DFT results

| formula | symmetry | system | method | remark | result | expt. |
|---|---|---|---|---|---|---|
| aluminum antimonide(110) surface | F-43m | t_film = 8.8 Å | HSE06@PBE | - | electron affinity (EA) 3.85 eV | electron affinity 3.65 eV (single crystal, (110) face, photoelectric threshold minus gap) |
| Ag1 O1 P1 Th1 | - | thin (100)-oriented layer, thickness ≈ 8 Å, indices referred to the ordered cell, Hf substituted for the outermost Th | HSE06 | - | calculated electronic band gap 0.81 eV | - |
| rhombohedral bismuth(11-20) surface | - | t_film = 9.2 Å | r2SCAN | - | calculated electronic band gap 0.00 eV | bulk Bi (R-3m): smallest direct gap 0.01 eV (semimetal, gap at L point, approximate) |
| C1 Ge4 Si3 | R3m | gallium-on-silicon substitution (site 1 of 3), 1 in every 12 substituted | PET-OMAD-S (machine-learned potential) | - | energy of substitution -0.74 eV | - |
| iron(111) surface | Fm-3m | t_film = 21.6 Å | PBE | doubtful | D(E) averaged from about 0.2 eV below to about 0.2 eV above EF 1.776 states/eV per atom | - |
| wurtzite SiGe(10-10) surface | - | 10.2 Å film with H-terminated surfaces | PBEsol | - | centre-to-centre vertical distance between the film's highest and lowest atoms other than hydrogen 7.828 angstrom; smallest separation between two non-hydrogen atoms 2.390 angstrom | - |
| Ge1 Si2 | Pm | neutral vacant germanium site (site 2 of 4), 24-atom host supercell | PBE | - | mean outward relaxation of the nearest neighbours around the defect -0.047 angstrom; largest displacement magnitude among host-lattice atoms 0.269 angstrom | - |
| barium pernitride | C2/c | zirconium-on-barium substitution, x_Zr = 25% | r2SCAN | - | lattice parameter along the a axis 6.835 angstrom; lattice constant b 4.367 angstrom; unit-cell parameter c 6.692 angstrom; mean dopant–neighbour distance over the 10 closest atoms 2.553 angstrom; change in average atomic volume -12.75 % | - |